First-principles data

Crystal	Symmetry	System	Functional	Remark	Result
Ti₄C	R3̄m, #166	(101̄1) surface plane, 10.3 Å film	HSE06	doubtful: it includes the strain energy of another functional's geometry	surface formation energy 2.26 J/m2
SrAu₄ZnIn	I4̄m2, #119	neutral Au antisite on the In site, 28-atom cell	r²SCAN+D4	-	density of states within about 0.4 eV of the Fermi energy 0.310 states/eV per atom
Mg₃IrAu₂	P4/mmm, #123	(110) surface plane, 4.4 Å film	HSE03	-	calculated band gap 0.00 eV
RhPt	I41/amd	-	OFR2	-	calculated band gap 0.00 eV
CaLaAg4Si4	P4/mmm	-	SCAN+rVV10	-	density of states within about 0.4 eV of the Fermi energy 0.263 states/eV per atom
WMo₅N₃	P3m1, #156	-	OFR2	-	density of states within about 0.4 eV of the Fermi energy 0.578 states/eV per atom
Zn₄SSe₃	P3m1, #156	(112̄0) surface plane, 7.9 Å film	HISS	-	ionisation energy 6.91 eV
Co₃Si	P6₃/mmc, #194	Al dopant on a Si site, 1 in 6	r²SCAN+rVV10	-	density of states within about 0.4 eV of the Fermi energy 0.910 states/eV per atom; electron spin polarization in an energy window around EF -61.34 %; net spin magnetisation per cell 23.46 μ_B; maximum site-projected spin moment 1.429 μ_B
LaZrCu	Cmcm, #63	(001) surface plane, 9.9 Å film	SOGGA	doubtful: it includes the strain energy of another functional's geometry	surface formation energy 1.33 J/m2
H3OBr	-	neutral H vacancy in a sheet, 35-atom cell, from the pure elements	r²SCAN+D3(BJ)-ATM	-	energy of formation 2.20 eV
Cs2K2HgAs2	R-3m	neutral Hg-on-As antisite, 28-atom cell, from the pure elements	LDA	doubtful: it includes the strain energy of another functional's geometry	energy of formation 1.45 eV
In₂PSb	-	thin film exposing the (110) face, about 9 Å thick	HSE06	-	ionisation energy 5.24 eV
In₃GaPAs₃	Cm, #8	(010) surface plane, 6.3 Å film	HSE06	-	CBM depth below vacuum 4.38 eV
Ti4Mo2Ge5	C2/c	As substituting for Ge (next to 2 Ge, 4 Mo and 5 Ti), 1 in 20	HSE06	-	substitution energy -0.02 eV
Hf5ZrC3N3	P3m1	Mo substituting for Hf (site 3 of 5), 1 in 15	HSE12s	-	density of states within about 0.4 eV of the Fermi energy 0.188 states/eV per atom
Ba₄Fe₃PbO₁₂	Im3̄m, #229	Ca dopant on a Ba site, 1 in 8	r²SCAN	-	density of states within about 0.4 eV of the Fermi energy 0.102 states/eV per atom; net spin magnetisation per cell 23.97 μ_B; maximum site-projected spin moment 3.330 μ_B